Computed values

[MACE-MPA-0 (machine-learned potential)] tetragonal Rb2NiBr4Cl2 [No. 139], Rb(i)⁰ center, 36-atom host supercell, chemical potentials taken from the elemental phases: E_form = -2.18 eV
[DFT-PBEsol] monoclinic W2Mo2P5As3 [No. 8], Mo(W)⁰ center (next to 3 As and 4 P), 36-atom host supercell, chemical potentials taken from the elemental phases: E_form = -0.53 eV
[DFT (r2SCAN)] trigonal BaBe2ZnB2O6F2 [No. 147], Zn(Be)⁰ center, 42-atom host supercell, chemical potentials taken from the elemental phases: E_form = 3.61 eV
[r2SCAN+SOC] MgMoPd6 [P4/mmm], neutral Mg vacancy, 32-atom cell, from the pure elements (remark: doubtful: it includes the strain energy of another functional's geometry): E_form = 3.01 eV
[PET-OMat-S (machine-learned potential)] tetragonal La2Ni3IrGe4 [No. 99], V(Ni)⁰ center (4-fold site), 30-atom host supercell, chemical potentials taken from the elemental phases: E_form = 0.79 eV
[hybrid DFT (HSE06)] Nb7Mo5 [Cmmm], neutral Mo vacancy (next to 8 Nb), 24-atom cell, Mo-rich (remark: doubtful: it includes the strain energy of another functional's geometry): E_form = 3.32 eV
[vdW-DF-C09] Cd2Zn2Se3Te [Pm], neutral Cd-on-Te antisite (next to 1 Cd and 3 Zn), 32-atom cell, from the pure elements (remark: doubtful: it includes the strain energy of another functional's geometry): E_form = 3.11 eV
[PET-OMat-S (machine-learned potential)] Ti4NbN4 [I4/m], neutral Ti-on-Nb antisite, 36-atom cell, from the pure elements: E_form = -0.89 eV